First-principles data

CuGa3As2Te2 in P-4m2, (114) surface by r2SCAN (remark: on (114), C next to Ga, O to As and Ga) -> energy of CO2's fragments side by side in r2SCAN 1.25 eV
tetragonal Nb$_{5}$Ge$_{3}$(114) surface by r²SCAN+rVV10 -> surface energy 2.5 J/m2
LaMg$_{6}$Ge$_{2}$ in P4/mmm, #123 by r²SCAN, for its lowest face -> surface energy 0.78 J/m², work function 3.90 eV
ZnWO4 in P2/c, (010) surface by DD-RSH-CAM, as a correction to r²SCAN+rVV10 -> ionisation energy by DD-RSH-CAM 8.82 eV, electron affinity by DD-RSH-CAM 3.24 eV
Tl$_{2}$ZrS$_{3}$(20$\bar{1}$) surface in P2$_{1}$/m, #11 by r²SCAN+rVV10 -> surface energy 0.3 J/m2
Mg$_{16}$TiAl$_{12}$ in I$\bar{4}$3m, #217 by r2SCAN -> bulk modulus 55 GPa
CrCd$_{12}$As$_{23}$ in P1, #1 by r²SCAN+rVV10 -> volume 25 Å³/atom
FeNiSi in Pnma, #62 by r²SCAN+rVV10 -> mean energy of a set of vacancies 1.52 eV
Ir2ZrSi in Pnma by r2SCAN -> density 13.45 g/cm³, energy above competing phases 44 meV/atom, cohesive energy 7.15 eV/atom, states at Fermi level 0.54 per eV per atom
Ag2Ga2Te3S in C2, (101) surface by r²SCAN+rVV10 -> ionization energy 5.3 eV
SbTe5 in P2/m, (10-1) surface by r²SCAN+rVV10 (remark: perhaps lowered by a distortion) -> surface energy 0.4 J/m2
MoCrAl$_{2}$B$_{2}$ in Amm2, #38 by r2SCAN -> net magnetic moment 0.0 μB/atom